- elementary step NH3* ⟶ NH2* + H* on a Ru(0001) surface precovered with hexafluoroacetylacetonate at 1.3 nm⁻², 1.59 nm² cell, hfac: hexafluoroacetylacetonate: RPBE//rev-vdW-DF2 (remark: any barrier to entering the layer is left out) energy of the transition state relative to the gas-phase reactant 0.65 eV
- reaction Cu(dmap)2* → Cu(CH3N(CH2)CH2CH(CH3)O)(dmap)* + H* on Al/Cu-terminated θ-CuAl2(101), dmap: 1-dimethylamino-2-propoxide: r2SCAN+rVV10//rev-vdW-DF2 (remark: the same calculation in rev-vdW-DF2 missed its lab check; it probably has a faster way to split) energy of the transition state relative to the gas-phase reactant -2.23 eV
- SiFI3(ads) → SiI3(ads) + F(ads) on NiSi(010) (Ni/Si termination, b < a < c): RPBE//rev-vdW-DF2 (remark: it probably has a faster way to split; only an estimate, as no saddle converged; a reactant or product has no intact minimum) energy of the transition state relative to the gas-phase reactant 0.72 eV
- (CH3)2NNH2(a) → CH3N(CH2)NH2(a) + H(a) on the Mo(110) surface with a preadsorbed chlorine density of 8.0 atoms/nm², 1.12 nm² cell: r2SCAN+rVV10//rev-vdW-DF2 (remark: the same calculation in rev-vdW-DF2 missed its lab check on clean surfaces' barriers; the barrier may be too high, as the path starts above the reactants' lowest state) energy of the transition state relative to the gas-phase reactant 0.56 eV, energy of the transition state less that on the clean surface, both relative to the gas 2.02 eV
- the reaction Rh(EtCp)(chd)* → Rh(EtCp)* + chd* on Rh(100), chd: 1,3-cyclohexadiene: RPBE//rev-vdW-DF2 (remark: the path may rise further; only an estimate, as no saddle converged) energy of the transition state relative to the gas-phase reactant 0.49 eV
- the reaction Si3H8* → SiH3SiH2* + SiH3* on Si-terminated HfSi(210) (axes b < c < a): optB88-vdW//rev-vdW-DF2 (remark: the same calculation in rev-vdW-DF2 missed its lab check) energy of the transition state relative to the gas-phase reactant -2.15 eV
- MoCl5* scission to MoCl4* + Cl* on Si-terminated Mo3Si (110) precovered by 7.4 Cl nm⁻², 1.35 nm² cell: RPBE//rev-vdW-DF2 (remark: the layer rearranges into a higher form than its reference, and a lower one may exist) energy of the transition state relative to the gas-phase reactant 3.29 eV
- dissociation of Ti(CH3)Cl3* into Ti(CH3)Cl2* and Cl* on the Si-terminated C54 TiSi2(111) surface precovered with 17.6 Ti atoms/nm², 1.36 nm² cell: RPBE//rev-vdW-DF2 (remark: the program warned about an electronic state) energy of the transition state relative to the gas-phase reactant -3.59 eV
- the reaction Si3H8* → SiH3SiH2* + SiH3* on Si-terminated NiSi2(111) precovered with 7.8 CO per nm², 1.15 nm² cell: RPBE//rev-vdW-DF2 (remark: the layer has a lower arrangement that the search missed; counts from the reactant's rearranged layer; the top may be too high, as its layer is in a higher form than the reactant's; the layer is metastable; only an estimate, as no saddle converged) energy of the transition state relative to the gas-phase reactant 2.93 eV, energy of the transition state less that on the clean surface, both relative to the gas 1.58 eV
- the reaction Ir(C2H4)2(Cp)* → Ir(C2H4)(Cp)* + C2H4* on Ir(211) precovered with 7.7 CO per nm², 1.82 nm² cell: RPBE//rev-vdW-DF2 (remark: any barrier to entering the layer is left out) energy of the transition state relative to the gas-phase reactant 2.01 eV
- elementary step SiH2I2* → SiH2I* + I* on tetragonal MoSi2(112) (Si termination) with (CH3)3CN pre-adsorbed at 2.4 per nm², 1.65 nm² cell: rev-vdW-DF2 (remark: this method missed its lab check on clean surfaces' barriers; any barrier to entering the layer is left out) energy of the transition state relative to the gas-phase reactant 0.05 eV
- splitting of surface-bound SiH3Cl into adsorbed SiH2Cl and one hydrogen adatom on the silicon-terminated (10-12) face of TaSi2 precovered with 6.5 iodine atoms per square nanometer, 1.53 nm² cell: RPBE//rev-vdW-DF2 (remark: the barrier may be far too high, as the path may not begin at the reactant's lowest pose; the surface itself rearranges; the layer rearranges into a higher form than its reference, and a lower one may exist; the search may have missed a lower arrangement of the layer; getting through the layer probably has a higher barrier) energy of the transition state relative to the gas-phase reactant 1.96 eV